InMe3 adsorbed on fluorinated monoclinic HfO2(-111), with 18.3 F per nm², coverage 0.76 per nm², intact by r2SCAN+rVV10 (remark: not checked against measurements; partly dissociated, with a bond stretched by over 18%; the surface is metastable, as it has a lower form; at best metastable, as a reacted form is lower in r2SCAN+rVV10; a bond of the surface opens) -> E_ads (negative for stable adsorption) -1.01 eV
gaseous InMe(Me-amd)⁻, singlet, anion of: (N,N'-dimethylacetamidinato)(methyl)indium by ωB97X-D3(BJ) -> distance from central In to ligand C 2.277 Å, distance from central In to ligand N 2.417 Å, C-In-N bond angle (min.) 90 deg, θ_max(C–In–N) 91 deg, bond angle ∠(N–In–N) 55 deg
a-In–Ga–Zn–O with cation ratio In:Ga:Zn = 2:1:2, Ga atom (bonded to 4 O; 3.46 Å from the defect) at interstitial H (charge +1; as a hydroxyl; nearest metals Ga at 2.3 Å, Zn at 2.4 Å, Ga at 2.5 Å, Ga at 2.9 Å and In at 3.3 Å) by r2SCAN meta-GGA (remark: such values missed their lab check; a learned potential made the glass; includes a lasting rearrangement of the glass) -> ⁷¹Ga quadrupole coupling constant (C_Q) -10.1 MHz, EFG tensor asymmetry 0.69
(Mg, Ti)-codoped w-GaN with Mg on 12.5% and Ti on 12.5% of cation sites, stress-free, one quasi-random Ga36Mg6Ti6N48 cell by DFT-LDA (remark: not checked against measurements) -> longitudinal wave velocity along the c axis at constant electric displacement 7.65 km/s
the gas-phase ion-pair formation e⁻ + TaBr2 → TaBr⁺ + Br⁻ + e⁻ by CCSD(T)//ωB97X-D3(BJ) (remark: not checked against measurements; a ground state's spin is unsure) -> thermochemical reaction threshold ΔE(0 K) 8.56 eV
gaseous Al(CH2)(CH3)2 by ωB97M-V//ωB97X-D3(BJ) -> ground-state spin multiplicity 2
gaseous GeMe3Cl, name: chlorotrimethylgermane by PBE0-D3(BJ)//ωB97X-D3(BJ) (remark: not checked against measurements) -> vertical ionization energy 9.98 eV, adiabatic ionisation potential (AIP) 9.38 eV
SiF4 adsorbed on hydroxylated monoclinic ZrO2(-111), with 4.5 bridging OH per nm², coverage 0.75 per nm², intact by r2SCAN+rVV10 (remark: a bond of the surface opens) -> net atoms-in-molecules (Bader) charge on the adsorbate -0.04 e, vacuum level shift upon adsorption 0.86 eV
polar Pca2₁ phase of ZrO2 with 6.25 cat.% La and 3.12 cat.% W, stress-free, one quasi-random Zr29La2WO64 cell by r2SCAN meta-GGA -> mean strain-clamped static permittivity, electronic plus ionic 28.4, ε11^S (static, a = long axis) 23.2, b-axis static k value at fixed strain 30.9, clamped static relative permittivity along the polar axis c 31.2
Int2 (Ti(OH)2F-OTi(OH)3 + HF, Ti–O cleavage, TiO2 cluster model, aq.), 3 further explicit waters, etchant at 1 mol/L, a path on which the metal first binds the new group; at this point: with the bond whole and a new group other than water on the metal by B3LYP-D4/C-PCM -> Ti(central)–O(leaving) bond length 2.068 Å
InGaZnO4 (amorphous, quench rate = 270 K/ps), Zn atom (neighbours O at 1.91, 1.91, 1.97 and 2.05 Å; nearest metal In at 2.93 Å), defect-free, quenched sample 4 by HSE06 ΔSCF on r2SCAN geometries (remark: not checked against measurements; a learned potential made the glass) -> Zn 2p chemical shift in binding energy, referenced to the average of all Zn sites in the defect-free film -0.16 eV
elemental silicon (Si), Sc at a substitutional site, charge +1, Sc relaxed off the site, no free-carrier scattering by HSE06 (partly with r2SCAN force constants) + T-matrix and Boltzmann transport (remark: the same calculation in r2SCAN missed its lab check on dopants that give free carriers; rough, as its electronic state depends on the k-points; rough, as it relaxed to another structure than r2SCAN's; that move may be an artifact of one k-point; rough, as its distortion may be an artifact of one k-point) -> lattice thermal conductivity at 300 K for a defect concentration of 1 × 10¹⁷ cm⁻³ 172 W/m-K, lattice thermal conductivity (LTC) with 1 × 10^18 defects/cm^3 at T = 300 K 162 W/m-K, lattice heat conductivity for 1 × 10¹⁹ defects per cubic centimeter at 300 K 119 W/m-K, lattice thermal conductivity (LTC) with 1 × 10^20 defects/cm^3 at T = 300 K 52.7 W/m-K
the gas-phase ion-pair formation e⁻ + MoBr2(CO)2 → MoBr2(CO)⁻ + CO⁺ + e⁻ by ωB97M-V//ωB97X-D3(BJ) (remark: not checked against measurements) -> thermochemical reaction threshold ΔE(0 K) 13.28 eV
gas-phase ion-pair formation e⁻ + InF3(NCMe) → InF3⁻ + MeCN⁺ + e⁻, NCMe: acetonitrile by ωB97M-V//ωB97X-D3(BJ) (remark: not checked against measurements) -> thermochemical reaction threshold ΔE(0 K) 10.52 eV
cyclo[C(CHCH)CHCHCHCHCH]* → cyclo[C(CCH)CHCHCHCHCH]* + H* on Mo(110) by r2SCAN+rVV10//rev-vdW-DF2 (remark: the same calculation in rev-vdW-DF2 missed its lab check) -> ETS − EIS, with the adsorbed reactant as initial state 0.46 eV
alpha-quartz silicon(IV) oxide [P3221, #154], B at the Si position, net spin 2 μB at charge +1 and 1 μB at charge 0, in a metastable form at charge +1 by r2SCAN meta-GGA (remark: the same atoms are lower as another defect; one charge would lose its carrier to a band; such values missed their lab check) -> reorganization energy in charge state 0, from the optimized geometry of charge state +1 0.55 eV